DFT results

- Pd-Ni compound Pd5Ni (P-3m1, trigonal), (10-10) slab, 9.6 Å thin film: MEAM (force field) γ_surf 1.6 J/m²
- alpha-Zr (0001) (P6_3/mmc, hexagonal), 12.9 Å thin film: PET-MAD-S 1.6 (machine-learned potential) γ_surf 1.8 J/m²; vs observed: Zr (α (hcp), P63/mmc): mean surface energy = 1.9 J/m²